First-principles data

DFT (r2SCAN) run on Ga₄PAsSb₂ [Cm, monoclinic], [001], [010] shear strain component = +2.25% finished: energy relative to the unstrained cell = 1.656 meV/atom, shear stress = 0.949 GPa
DFT (r2SCAN) run on GaVO₄ [Cmcm, orthorhombic], +1.5% [100] uniaxial strain finished: energy relative to the unstrained cell = 1.630 meV/atom, uniaxial stress, positive in tension = 3.106 GPa
DFT-PBEsol run on CdZnS₂ [P4̄m2, tetragonal], +1.6% (110) biaxial strain, out-of-plane dimension fixed finished: energy relative to the unstrained cell = 4.503 meV/atom, mean in-plane stress, positive in tension = 2.253 GPa
DFT (r2SCAN) run on chalcopyrite AgAlSe₂, (001) biaxial strain, ε = -1% finished: energy relative to the unstrained cell = 0.848 meV/atom, mean in-plane stress, positive in tension = -0.555 GPa
PET-MAD-S 1.6 (machine-learned potential) run on Ag2PdO2 [Immm], -1% biaxial strain in the (010) plane finished: energy relative to the unstrained cell = 1.221 meV/atom, mean in-plane stress, positive in tension = -1.437 GPa
MACE-MPA-0 (machine-learned potential) run on Ag13In3 [Amm2], +1% uniaxial strain along [100] finished: energy relative to the unstrained cell = 0.180 meV/atom, uniaxial stress, positive in tension = 0.316 GPa
GFN1-xTB (tight binding) run on HgPb3Se2Te2 [Cmmm], +1.2% biaxial strain in the (010) plane finished: energy relative to the unstrained cell = 5.994 meV/atom, mean in-plane stress, positive in tension = 2.805 GPa
DFT (r2SCAN) run on LaBiS [P4/nmm], -1.6% biaxial strain in the (001) plane finished: energy relative to the unstrained cell = 8.792 meV/atom, mean in-plane stress, positive in tension = -3.143 GPa
MACE-MPA-0 (machine-learned potential) run on La₄Pd₃Rh [P1̄, triclinic], (001) biaxial strain, ε = +2% finished: energy relative to the unstrained cell = 4.516 meV/atom, mean in-plane stress, positive in tension = 1.412 GPa
r2SCAN-L run on alpha2-Ti₃Al, (101̄0) biaxial strain, ε = -1.2% finished: energy relative to the unstrained cell = 4.299 meV/atom, mean in-plane stress, positive in tension = -2.999 GPa
rev-vdW-DF2 run on HfSnPt₂Se₈ [P2/m, monoclinic], (001) biaxial strain, ε = +1.5% finished: energy relative to the unstrained cell = 3.546 meV/atom, mean in-plane stress, positive in tension = 1.611 GPa
AM05 run on Hg5Se4Te [R3m], +3% biaxial strain in the (0001) plane finished: energy relative to the unstrained cell = 13.19 meV/atom, mean in-plane stress, positive in tension = 2.189 GPa
DFT (r2SCAN) run on D019 WCo3 [P63/mmc], -1.2% biaxial strain in the (0001) plane (remark: doubtful) finished: energy relative to the unstrained cell = 6.685 meV/atom, mean in-plane stress, positive in tension = -8.201 GPa
DFT-PBEsol run on MoFe2Pt3 [P4/mmm], -2.4% biaxial strain in the (001) plane, other dimensions held (remark: doubtful) finished: energy relative to the unstrained cell = 30.87 meV/atom
MACE-MPA-0 (machine-learned potential) run on Nb₅Ir₄Pd [P4/mmm, tetragonal], -2% [001] uniaxial strain finished: energy relative to the unstrained cell = 6.396 meV/atom, uniaxial stress, positive in tension = -6.303 GPa
MACE-MPA-0 (machine-learned potential) run on RbCdSbCl6 [P312], +1.2% biaxial strain in the (0001) plane finished: energy relative to the unstrained cell = 0.873 meV/atom, mean in-plane stress, positive in tension = 0.337 GPa
rev-vdW-DF2 run on Ga8Se5S3 [P3m1], +2% biaxial strain in the (0001) plane finished: energy relative to the unstrained cell = 6.032 meV/atom, mean in-plane stress, positive in tension = 2.121 GPa
PET-OMat-S (machine-learned potential) run on Fe₃Cu₄ [R3, rhombohedral], (101̄0) biaxial strain, ε = +3% finished: energy relative to the unstrained cell = 14.54 meV/atom, mean in-plane stress, positive in tension = 6.385 GPa
PET-OMAD-S (machine-learned potential) run on Zr₄Pd₄In₂BiSb [I4̄, tetragonal], (001) biaxial strain, ε = +1% finished: energy relative to the unstrained cell = 2.327 meV/atom, mean in-plane stress, positive in tension = 1.742 GPa
EAM (force field) run on Cu₅Al₄ [I4/mmm, tetragonal], under uniaxial strain of -3% in the [100] direction, other dimensions fixed finished: energy relative to the unstrained cell = 11.19 meV/atom, uniaxial stress, positive in tension = -9.737 GPa
DFT-PBEsol run on AuIn2 [Fm-3m], +1.8% shear strain between [001] and [110] finished: energy relative to the unstrained cell = 0.253 meV/atom, shear stress = 0.328 GPa
DFT-PBEsol run on BaMg2AgSi [I4mm], +3% biaxial strain in the (001) plane, other dimensions held finished: energy relative to the unstrained cell = 13.61 meV/atom, mean in-plane stress, positive in tension = 2.863 GPa
DFT-PBEsol run on ScBi₂SeS₃Cl [Cm, monoclinic], (001) biaxial strain, ε = +0.75% (remark: doubtful: it relaxed to a cell whose proportions differ from the given one's by over 8%) finished: energy relative to the unstrained cell = 0.735 meV/atom, mean in-plane stress, positive in tension = 0.853 GPa
rVV10 run on C₄H₉N₅ [C2/c, monoclinic], -1.5% (001) biaxial strain, out-of-plane dimension fixed finished: energy relative to the unstrained cell = 0.598 meV/atom, mean in-plane stress, positive in tension = -0.782 GPa